Q: What does r2SCAN+D3(BJ)-ATM give for SnAg3KSe4 in P-43m?
A: The electron effective mass is 0.27 mₑ.

Q: What does PBEsol give for Cd2HgZnS4 in Amm2?
A: The electron effective mass is 0.09 mₑ.

Task: estimate the PBEsol result for W2MgBaO8 in I-4m2.
Answer: electron effective mass 0.83 mₑ

Q: What does r2SCAN give for MgHg2PbTe3S in P1?
A: The electron effective mass is 0.85 mₑ.

Q: What does AK13 give for Hf4N4SO in Cmmm (remark: doubtful)?
A: The electron effective mass is 0.39 mₑ.

Task: estimate the mBJ result for ScGaCO in R-3m.
Answer: electron effective mass 0.72 mₑ

Task: estimate the TASK result for LiNaMoSe4 in I-4.
Answer: electron effective mass 1.56 mₑ

Q: What does r2SCAN give for Mg3GeN3 in R-3?
A: The electron effective mass is 1.02 mₑ.

Q: What does HSE06 give for Au2Cs2Se3S in Amm2?
A: The electron effective mass is 0.54 mₑ.

Q: What does PBEsol give for InCuMgTe3 in Cm?
A: The electron effective mass is 0.07 mₑ.

Q: What does rSCAN give for YLiS2 in R3m?
A: The electron effective mass is 0.73 mₑ.

Q: What does r2SCAN+rVV10 give for AlGa2B2N5 in Imm2?
A: The electron effective mass is 0.44 mₑ.

Task: estimate the LDA (VWN) result for ZnBa2Te2F2 in P-4m2.
Answer: electron effective mass 0.24 mₑ

Task: estimate the LDA result for Sc2BaSnO6 in R3.
Answer: electron effective mass 0.53 mₑ

Task: estimate the rVV10 result for Mo3Te2SSe3 in Cm (remark: doubtful).
Answer: electron effective mass 0.65 mₑ

Task: estimate the r2SCAN result for CdRbSbBr2Cl4 in C2 (remark: doubtful).
Answer: electron effective mass 1.33 mₑ